With DD-RSH-CAM, we obtain for the point defect Ga_Bi in BiSbTe₃ [No. 10] (ordered phase of the alloy) a shortest Ga–Te bond length, q = 0 of 2.71 Å, an off-centre displacement of the Ga atom at charge 0 of 0.41 Å, a shortest Ga–Te bond length, q = -2 of 3.02 Å and an off-centre displacement of the Ga atom at charge -2 of 0.04 Å.